Computed values

## polar Pca2₁ phase of HfO₂ with 12.5 cat.% Ti, epitaxial constraint: polar phase (111), biaxial strain 0%, orientation of lowest energy for this phase, 1 SQS, Hf₂₈Ti₄O₆₄
r2SCAN+rVV10 results
effective coordination number of titanium: 6.1
average bond length lav of Ti: 2.021 Å
effective coordination number of hafnium: 6.8
average bond length lav of Hf: 2.126 Å
effective coordination number of oxygen: 3.4
average bond length lav of O: 2.109 Å